DFT results

Within HSE06 hybrid DFT, Ga on Si's site next to Sb on Si's site in diamond cubic Si in Fd-3m (remark: shallow levels aren't counted) is found to have a charge state with the lowest formation energy at every E$_{F}$ in the gap of 0 e.